DFT results

## Mg1 O3 Zn2 in P6_1, #169, (10-10)-oriented surface
r2SCAN meta-GGA results
surface energy σ: 1.29 J/m²